Calculated properties

| Crystal | Symmetry | Functional | Magnetic moment per atom [μB/atom] |
|---|---|---|---|
| monoclinic K2La2O7B2 | P2_1/c, no. 14 | r2SCAN | 0.00 |
| orthorhombic IrTiO4 | Cmmm, no. 65 | r2SCAN | 0.00 |